We ran r²SCAN on Sn on Ge's site next to interstitial F in diamond-cubic Ge in Fd-3m (at the measured lattice, charge +1) and found that its 2-atom average of the Ge net atomic charge (Bader) at 4.0 Å from the defect center is 0.00 e, its 2-atom average of the Ge net atomic charge (Bader) at 4.3 Å from the defect center is 0.01 e, its 3-atom average of the Ge net atomic charge (Bader) at 4.4 Å from the defect center is 0.00 e, its Ge Bader charge (one atom, 4.5 Å from the defect center) is 0.01 e, its Ge Bader charge (one atom, 4.6 Å from the defect center) is 0.01 e and its Ge Bader charge (one atom, 4.8 Å from the defect center) is 0.01 e.

We ran r2SCAN on r2SCAN+rVV10 geometries on a surface Ge atom (bonded to 3 Si, and to Hf of the adsorbate; 0.2 Å below the adsorbate-free surface's top heavy atom) beside reacted HfCp(NMe2)3 (split into C9H17HfN2 (on Ge) and C2H6N (on Si)) on pristine Si$_{0.5}$Ge$_{0.5}$(100) with buckled dimers in a p(2×2) arrangement (surface coverage 0.82 nm⁻²) (remark: one random arrangement of the alloy; other products may be lower) and found that its Bader charge on Ge in the ground state is -0.45 e and its q$_{Bader}$(Ge) with the core hole (hole charge included) is -0.90 e.